Simulation summary

Task: estimate the r2SCAN result for CaZrNi$_{2}$As$_{2}$ in P6$_{3}$/mmc.
Answer: rms Fermi velocity 0.45 ×10⁶ m/s, ω$_{log}$ 13 meV, ħω̄_2 15 meV, Eliashberg function moment 2∫ω α²F(ω) dω 91 meV², median phonon energy weighted by α²F(ω)/ω 12 meV and maximum phonon energy 38 meV

Task: estimate the PBEsol result for Ti2S in Pnnm.
Answer: rms Fermi velocity 0.20 ×10⁶ m/s, ω$_{log}$ 26 meV, ħω̄_2 30 meV, Eliashberg function moment 2∫ω α²F(ω) dω 310 meV², median phonon energy weighted by α²F(ω)/ω 27 meV and maximum phonon energy 53 meV